Calculated properties

compound  symmetry  method  result
Ag2Te2O5  Ima2  r2SCAN+rVV10  density 6.90 g/cm³
tetragonal CrCu2Rb2S4  P4_2/mcm  r2SCAN  elastic constant (C11) 75.3 GPa; elastic constant (C12) 20.3 GPa; elastic constant (C13) 20.8 GPa; elastic constant (C33) 51.6 GPa; elastic constant (C44) 16.0 GPa; elastic constant (C66) 23.6 GPa
triclinic SnY12Si4S28  P1  r2SCAN  elastic constant (C24) -0.4 GPa; elastic constant (C25) -0.1 GPa; elastic constant (C26) -0.1 GPa; elastic constant (C34) -3.3 GPa; elastic constant (C35) -0.2 GPa; elastic constant (C36) -2.1 GPa
YbCuGe  P63/mmc  r2SCAN  permittivity at 633 nm (ε1) -11; permittivity at 633 nm (ε2) 17
rhombohedral PbMn3C4O12  R32  r2SCAN+U  mean spins with what they induce (Mn) 5 μB
monoclinic UCu2Na3S6  C2/m  r2SCAN  nearest neighbours (Cu–S) 2.32 Å; nearest neighbours (U–S) 2.53 Å; nearest neighbours (Na–S) 2.69 Å
tetragonal CoNiTeO6  P4_2nm  r2SCAN+U  volume 10 Å³ per atom
tetragonal Rh5HfSc4  P4/mmm  r2SCAN  formation energy -1.0 eV per atom